{"formula": "rhombohedral lanthanum aluminum oxide", "sg": "#167", "case": "Sr_La-Sr_La complex, ground-state structure at each charge state q", "xc": "DD-r2SCAN", "remark": "rough, as the host's stress is far from linear; the pair may not be bound; not checked against measurements", "relaxation volume (charge -2, Fermi level at the valence band top) [Å³]": 0.8, "relaxation volume (charge -2, Fermi level at the conduction band bottom) [Å³]": 3.5, "slope of the formation energy with tensile biaxial strain in the (001) plane (charge -2, Fermi level at the valence band top) [meV/%]": 18, "slope of the formation energy with tensile strain under uniaxial stress along [100] (charge -2, Fermi level at the valence band top, minimum over orientations) [meV/%]": -8, "slope of the formation energy with tensile strain under uniaxial stress along [100] (charge -2, Fermi level at the valence band top, maximum over orientations) [meV/%]": 14}
{"formula": "bixbyite In2O3", "sg": "Ia-3", "case": "Ga on In's site next to interstitial O, in its lowest form at each charge", "xc": "HSE", "remark": "not checked against measurements", "relaxation volume (charge +2, Fermi level at the valence band top) [Å³]": 6.8, "relaxation volume (charge +2, Fermi level at the conduction band bottom) [Å³]": 18.6, "slope of the formation energy with tensile biaxial strain in the (001) plane (charge +2, Fermi level at the valence band top, minimum over orientations) [meV/%]": -145, "slope of the formation energy with tensile biaxial strain in the (001) plane (charge +2, Fermi level at the valence band top, maximum over orientations) [meV/%]": 61, "slope of the formation energy with tensile strain under uniaxial stress along [110] (charge +2, Fermi level at the valence band top, minimum over orientations) [meV/%]": -69, "slope of the formation energy with tensile strain under uniaxial stress along [110] (charge +2, Fermi level at the valence band top, maximum over orientations) [meV/%]": 42}
{"formula": "germanium-I", "case": "Au_Ge defect, ground-state structure at each charge state q", "xc": "r²SCAN", "remark": "the spin is unsure", "relaxation volume (charge -1, Fermi level at the valence band top) [Å³]": 4.2, "relaxation volume (charge -1, Fermi level at the conduction band bottom) [Å³]": -3.3, "slope of the formation energy with tensile biaxial strain in the (001) plane (charge -1, Fermi level at the valence band top, minimum over orientations) [meV/%]": -156, "slope of the formation energy with tensile biaxial strain in the (001) plane (charge -1, Fermi level at the valence band top, maximum over orientations) [meV/%]": 41, "slope of the formation energy with tensile strain under uniaxial stress along [110] (charge -1, Fermi level at the valence band top, minimum over orientations) [meV/%]": -77, "slope of the formation energy with tensile strain under uniaxial stress along [110] (charge -1, Fermi level at the valence band top, maximum over orientations) [meV/%]": 20}
{"formula": "hexagonal gallium(III) nitride", "case": "Zn_Ga-Si_Ga complex, ground-state structure at each charge state q", "xc": "HSE", "remark": "not checked against measurements", "relaxation volume (charge 0) [Å³]": -3.9, "slope of the formation energy with tensile biaxial strain in the (001) plane (charge 0) [meV/%]": 69, "slope of the formation energy with tensile strain under uniaxial stress along [100] (charge 0, minimum over orientations) [meV/%]": 16, "slope of the formation energy with tensile strain under uniaxial stress along [100] (charge 0, maximum over orientations) [meV/%]": 27}